Computed values

rev-vdW-DF2 run on ordered Hf0.25Zr0.75O2 [P1, no. 1] (remark: doubtful: it includes the strain energy of another functional's geometry) finished: mixing enthalpy with respect to Pca21 ZrO2 and Pca21 HfO2 = 0.281 meV per atom